Calculated properties

According to DFT (r2SCAN), tetragonal Ru<sub>2</sub>MoSi<sub>6</sub> [I4/mmm, No. 139] has an enthalpy of formation of -0.29 eV/atom. According to DFT (PBE), trigonal ordered Ga<sub>0.375</sub>Al<sub>0.625</sub>N [P3m1, No. 156] (P3m1 order with 38% unlike pairs) (remark: doubtful: it includes the strain energy of another functional's geometry) has an enthalpy of formation of -1.17 eV/atom. At the DFT (PBEsol) level, TaAs [P63/mmc] shows an enthalpy of formation of -0.52 eV/atom. At the DFT-LDA level, trigonal ordered VS<sub>0.5</sub>Se<sub>1.5</sub> [P3m1, No. 156] (remark: doubtful: it includes the strain energy of another functional's geometry) shows an enthalpy of formation of -0.81 eV/atom. According to DFT (PBE), delta-tungsten mononitride has an enthalpy of formation of -0.09 eV/atom. Experimentally, WN (P-6m2) has a formation enthalpy of -24.5 kJ/mol (δ, WC-type, 298 K). According to PET-OMat-S (machine-learned potential), monoclinic InGaAlN<sub>3</sub> [Cm, No. 8] has an enthalpy of formation of -0.58 eV/atom. At the DFT (PBEsol) level, Cs2AgYCl6 [P4/mmm] shows an enthalpy of formation of -1.86 eV/atom. According to SevenNet-0 (machine-learned potential), cubic ErHgSn [F-43m, No. 216] has an enthalpy of formation of -0.43 eV/atom. According to DFT (PBEsol), a 2D sheet of tantalum ditelluride has an enthalpy of formation of -0.30 eV/atom. At the DFT (PBE) level, tetragonal NbTiCr<sub>2</sub>N<sub>2</sub> [P4mm, No. 99] shows an enthalpy of formation of -0.96 eV/atom. At the DFT (r2SCAN) level, trigonal Ag<sub>2</sub>MnN<sub>2</sub> [P-3m1, No. 164] shows an enthalpy of formation of 0.20 eV/atom. At the PET-OMat-S (machine-learned potential) level, tetragonal Mn<sub>2</sub>AuAl [P4/mmm, No. 123] shows an enthalpy of formation of -0.10 eV/atom.